Simulation summary

| Compound | Case | Theory | Remark | Strongest-binding-site segregation energy, relative to the most stable site in bulk Ir (negative if bound) [eV] |
|---|---|---|---|---|
| Ru-doped Σ5 (001) twist grain boundary of fcc Ir | segregant areal density 1.35 nm^-2 | RPBE | the same calculation in r2SCAN missed its lab check | -0.04 |